ordered LaCuGe$_{0.5}$Sn$_{0.5}$ (P-6m2, No. 187); DFT-LDA (remark: doubtful); N(E) within ~0.2 eV of E$_{F}$ 0.475 states/eV per atom
SrAu3Ga4 (P4/mmm); DFT (PBEsol); N(E) within ~0.4 eV of E$_{F}$ 0.363 states/eV per atom
Na3SbO4 (P4122); hybrid DFT (HSE06) (remark: doubtful); harmonic mean of the directional hole effective masses 7.437 m_e
CrPt$_{2}$Al (P4/mmm, No. 123), neutral platinum monovacancy (V$_{\mathrm{Pt}}$), supercell of 32 atoms; DFT (r2SCAN); N(E) within ~0.4 eV of E$_{F}$ 0.481 states/eV per atom; DOS spin polarization near E$_{F}$ 33.96 %; M$_{tot}$ per cell 31.73 μB; largest single-site spin moment (m$_{max}$) 3.562 μB
ordered CdS$_{0.6}$Te$_{0.4}$ (R3m, No. 160); r2SCAN+SOC (remark: doubtful: the gap is so narrow that the bands may be crossed or inverted); computed band gap 0.03 eV; vs measured: CdS0.6Te0.4 (alloy): optical gap 1.54 eV (film, direct allowed transition, Tauc plot)
dicesium pentafluoroaluminate (Cs$_{2}$AlF$_{5}$) (P4/mmm, No. 123), substitutional silicon on the aluminum site (Si$_{\mathrm{Al}}$), on 1 of 4 sublattice sites; hybrid DFT (HSE06) (remark: doubtful: the moment doesn't fit the electron count, so bands are partly filled on this k-mesh); computed largest gap near E$_{F}$ 7.144 eV; computed gap between the highest occupied and lowest unoccupied levels 0.000 eV; M$_{tot}$ per cell 0.749 μB; largest single-site spin moment (m$_{max}$) 0.005 μB
ordered Mg$_{0.25}$Cd$_{0.75}$Te (Cm, No. 8), (010) facet, slab thickness = 4.6 Å; DFT (PBEsol); ionisation energy 5.69 eV
Al$_{3}$N$_{2}$P (Cm, No. 8), neutral phosphorus monovacancy (V$_{\mathrm{P}}$) (site 2 of 2), relative to the pure elements, supercell of 36 atoms; DFT (r2SCAN); E$_{f}$ 1.89 eV
RhPd$_{4}$ (R-3m, No. 166), (10-11) facet, slab thickness = 7.1 Å; DFT (r2SCAN) (remark: doubtful: the average over energy may be far from the value at the Fermi level itself, and can even change the other way); N(E) within ~0.2 eV of E$_{F}$ 1.767 states/eV per atom
IrGeP (Pmn2$_{1}$, No. 31), neutral germanium on the phosphorus site (Ge$_{\mathrm{P}}$), supercell of 24 atoms; r2SCAN+SOC; computed gap between the highest occupied and lowest unoccupied levels 0.000 eV
Sc$_{4}$N$_{2}$Se$_{3}$ (C2/m, No. 12), neutral scandium monovacancy (V$_{\mathrm{Sc}}$) (3-fold site), supercell of 27 atoms; PBE0-1/3 (remark: doubtful); computed largest gap near E$_{F}$ 1.872 eV
Rh$_{3}$CuAl$_{2}$ (P4/mmm, No. 123), substitutional tin on the aluminum site (Sn$_{\mathrm{Al}}$), on 1 of 8 sublattice sites; SevenNet-0 (machine-learned potential); substitution energy 1.33 eV